Ga2At3 (I41/amd, tetragonal), +1.5% (110) biaxial strain, out-of-plane dimension fixed by DFT-r2SCAN → softest optical mode frequency at q = 0 (negative if unstable) -51.21 cm^-1
InGaSe2 (P3m1, trigonal), sheared by +1.5% between the [11-20] and [0001] axes by HSE06+D3 (remark: without LO-TO splitting) → highest optical phonon frequency at Γ 272 cm^-1
VCrNi8 (P4/m) by OFR2 → electronic DOS in a window of about ±0.4 eV centered on the Fermi energy 1.338 states/eV per atom, energy relative to the composition-weighted average of VNi4 and CrNi4 in their I4/m forms -1.492 meV/atom
Y2SbO2 (I4/mmm) by MACE-MPA-0 (machine-learned potential) → Hill shear modulus 30.70 GPa, polycrystalline Young's modulus (Hill) 82.65 GPa, elastic constant C11 131.9 GPa, elastic constant C12 87.80 GPa, elastic constant C13 55.93 GPa, elastic constant C33 143.7 GPa